Ag4SrBa3Se6 (Cm, #8), (100) in-plane biaxial strain of -0.5%
functional: DFT-HSE06
min. optical phonon freq. at Γ (imag. as negative): 37.79 cm⁻¹

Zr4O2SbS (P-6m2)
functional: DFT-HSE06
electronic density of states near the Fermi level (within about 0.2 eV): 0.386 states/eV per atom

RbLiCd3O4 (Cm), +0.5% uniaxial strain along [010]
functional: MACE-MPA-0 (machine-learned potential)
strain energy per atom: 0.084 meV atom⁻¹
uniaxial normal stress (compression negative): 0.326 GPa

rutile-type ruthenium(IV) oxide, biaxially strained by +3% in the (110) plane, cell otherwise fixed
functional: DFT-r2SCAN
room-temperature resistivity: 35 micro-ohm cm
expt.: unstrained RuO2 (P42/mnm): resistivity 40 μΩ cm (298 K)

CrMoV2 (F-43m, #216), biaxially strained by +3% in the (001) plane, cell otherwise fixed
functional: HSE12s
calculated E_g: 0.0 eV

NbV (Fd-3m, #227)
functional: MACE-MPA-0 (machine-learned potential)
min. optical phonon freq. at Γ (imag. as negative): 158.2 cm⁻¹

L21 AlFe2Ta, (110) in-plane biaxial strain of +2.4%
functional: DFT-PBEsol
min. optical phonon freq. at Γ (imag. as negative): 195.2 cm⁻¹

CrMoIr8 (P4/m)
functional: WC
electronic density of states near the Fermi level (within about 0.2 eV): 0.917 states/eV per atom
near-E_F spin polarization: 8.16 %
largest on-site spin moment: 1.483 μB

Gd2AsN (P4/mmm, #123)
functional: DFT-r2SCAN
formation energy per atom: -1.3 eV/atom

CuBiO4 (Cmmm, #65), (001) in-plane biaxial strain of -0.5%
functional: DFT-HSE06
electronic density of states near the Fermi level (within about 0.2 eV): 0.211 states/eV per atom
strain energy per atom: 0.380 meV atom⁻¹
average in-plane stress (tensile positive): -1.242 GPa

NbTaGa2Ba2O10 (P-1, #2)
functional: DFT-PBEsol
formation energy per atom: -2.7 eV/atom

As (R-3m)
functional: r2SCAN+D3(BJ)
density: 4.268 g cm⁻³
mean distance to the closest neighbouring atom: 2.434 angstrom
a: 8.481 angstrom
c lattice constant: 11.23 angstrom
⟨d_NN⟩ (As site, 3-fold coordination): 2.434 angstrom
expt.: As (grey, R-3m): density 5.727 g/cm³ (298 K)